{"formula": "monoclinic ordered TiSi0.5Ge1.5", "sg": "P2/c, no. 13", "xc": "PET-MAD-S 1.6 (machine-learned potential)", "heat of formation [eV atom⁻¹]": -0.42}
{"formula": "monoclinic Ag1 As1 O2", "sg": "C2, no. 5", "xc": "AM05", "heat of formation [eV atom⁻¹]": -0.68}
{"formula": "tetragonal VF2 (vanadium difluoride)", "sg": "P42/mnm, no. 136", "xc": "HSE06 hybrid DFT", "magnetic moment per atom [μ_B/atom]": 1.00}
{"formula": "rhombohedral ordered Al0.25Ga0.75As0.25P0.75", "sg": "R3m, no. 160", "case": "neutral point defect V_Ga, 32-site supercell, all Δμ = 0 relative to the elemental phases", "xc": "r2SCAN meta-GGA", "remark": "doubtful: it includes the strain energy of another functional's geometry", "defect formation energy [eV]": 4.57}